{"compound": "Zn₄TeSe₃", "space_group": "P4̄3m", "system": "external pressure of 8 GPa", "method": "PBEsol+D3", "effective mass of electrons [m_e]": 0.11}
{"compound": "Cu₄ICl₃", "space_group": "P4̄3m", "system": "-3% biaxial strain parallel to (111), zero out-of-plane strain", "method": "DFT (r2SCAN)", "effective mass of electrons [m_e]": 0.27}
{"compound": "Ge₃Si₇", "space_group": "Cm", "system": "-2% isotropic strain within the (100) plane", "method": "DFT-PBE", "effective mass of electrons [m_e]": 0.28}
{"compound": "Be₂RbBO₃F₂", "space_group": "R32", "system": "-3% uniaxial strain parallel to [0001]", "method": "mBJ", "effective mass of electrons [m_e]": 0.64}
{"compound": "BaBe₃O₄ (barium beryllium oxide)", "space_group": "P6̄2c", "method": "DFT-PBE", "effective mass of electrons [m_e]": 0.48}
{"compound": "ScGaAl₂O₆ (scandium gallium aluminum oxide)", "space_group": "R3", "method": "revPBE", "effective mass of electrons [m_e]": 0.42}
{"compound": "Zn₂GaAl₃O₈ (zinc gallium aluminum oxide)", "space_group": "Cm", "system": "+1.5% isotropic strain within the (001) plane", "method": "PBEsol+D3(BJ)", "effective mass of electrons [m_e]": 0.28}
{"compound": "BaSr₃F₈ (barium strontium fluoride)", "space_group": "R3̄m", "system": "+0.5% isotropic strain within the (0001) plane", "method": "WC", "effective mass of electrons [m_e]": 0.49}
{"compound": "Ba₂TiSnO₆ (barium titanium tin oxide)", "space_group": "P4/mmm", "system": "+2.4% [001] uniaxial strain, lateral dimensions fixed", "method": "DFT (r2SCAN)", "effective mass of electrons [m_e]": 0.39}
{"compound": "Ga₂In₂Se₃Te", "space_group": "R3m", "method": "r2SCAN+D3(BJ)", "effective mass of electrons [m_e]": 0.08}
{"compound": "Sc₂In₂GaN₅ (scandium indium gallium nitride)", "space_group": "R3m", "method": "revPBE", "effective mass of electrons [m_e]": 0.38}
{"compound": "t-ZrO₂", "system": "-4.5% isotropic strain within the (100) plane", "method": "mBJ", "effective mass of electrons [m_e]": 0.96}
{"compound": "Ga₈P₃As₅", "space_group": "P2", "method": "DFT (r2SCAN)", "effective mass of electrons [m_e]": 0.08}
{"compound": "Pb₂SbNbO₆", "space_group": "Pmm2", "method": "vdW-DF-cx", "effective mass of electrons [m_e]": 0.47}
{"compound": "MgZn7O8", "space_group": "Pm", "method": "WC", "effective mass of electrons [m_e]": 0.17}
{"compound": "Pb₄SSe₂Te", "space_group": "Pm", "method": "LAK", "effective mass of electrons [m_e]": 0.37}
{"compound": "Ga₆NP₅", "space_group": "C222", "method": "DFT-PBE", "effective mass of electrons [m_e]": 0.10}
{"compound": "Pb₃Ti₂SnO₉ (lead titanium tin oxide)", "space_group": "Pm", "system": "+2.25% isotropic strain within the (001) plane", "method": "LDA+U", "effective mass of electrons [m_e]": 0.88}
{"compound": "Cd₃MgS₂Se₂", "space_group": "P3m1", "method": "PBEsol+D3", "effective mass of electrons [m_e]": 0.12}
{"compound": "SnPSe₃", "space_group": "C2/m", "method": "rev-vdW-DF2", "remark": "doubtful: the gap is so narrow that the bands may be inverted", "effective mass of electrons [m_e]": 0.19}
{"compound": "SnGe7S2Se6", "space_group": "Pm", "system": "+1.6% biaxial strain in the (001) plane", "method": "GLLB-SC", "remark": "doubtful", "effective mass of electrons [m_e]": 0.29}
{"compound": "In₃Ga₅N₈ (indium gallium nitride)", "space_group": "Pm", "method": "vdW-DF-C09", "effective mass of electrons [m_e]": 0.10}
{"compound": "In5AlP6", "space_group": "P-4m2", "system": "+2.4% uniaxial strain along [001]", "method": "DFT-PBE", "effective mass of electrons [m_e]": 0.06}
{"compound": "Li₂TaNbO₆ (lithium tantalum niobium oxide)", "space_group": "R3̄", "system": "-3.6% uniaxial strain parallel to [0001]", "method": "DFT-PBEsol", "remark": "doubtful", "effective mass of electrons [m_e]": 0.62}
{"compound": "CaPbTi2O6", "space_group": "P4/mmm", "method": "DFT-PBE", "remark": "doubtful", "effective mass of electrons [m_e]": 0.63}
{"compound": "ZnSn₃O₄ (zinc tin oxide)", "space_group": "P4mm", "method": "rev-vdW-DF2", "effective mass of electrons [m_e]": 0.58}
{"compound": "SrGe₆N₈", "space_group": "Imm2", "method": "DFT-PBEsol", "effective mass of electrons [m_e]": 0.89}
{"compound": "MoWSe₂Te₂", "space_group": "P3m1", "system": "+2.25% biaxial strain parallel to (0001), zero out-of-plane strain", "method": "DFT (LDA)", "remark": "doubtful", "effective mass of electrons [m_e]": 0.54}
{"compound": "YScInN₃ (yttrium scandium indium nitride)", "space_group": "Imm2", "method": "DFT-PBEsol", "effective mass of electrons [m_e]": 0.38}
{"compound": "Hf₂ZrO₆ (hafnium zirconium oxide)", "space_group": "P3̄m1", "method": "DFT-PBE", "effective mass of electrons [m_e]": 1.00}
{"compound": "LiHV₂O₆", "space_group": "R3", "method": "AM05", "effective mass of electrons [m_e]": 2.26}
{"compound": "Y₂Cs₂S₃O", "space_group": "Pm", "method": "DFT-PBE", "effective mass of electrons [m_e]": 0.53}